DFT results

* Ti2CoNi (space group Amm2): optB88-vdW (remark: doubtful: it includes the strain energy of another functional's geometry) formation energy referenced to the Cmcm phases of TiCo and TiNi 12.18 meV atom⁻¹
* hafnium disilicide (space group C2/c), Gd_Hf, 1 in every 10 substituted: DFT-PBEsol near-Fermi-level density of states (DOS, window half-width ≈ 0.4 eV) 0.242 states/eV per atom, degree of spin polarisation around EF -6.05 %, cell spin magnetic moment 6.959 μ_B, highest spin magnetic moment among all atomic sites 6.888 μ_B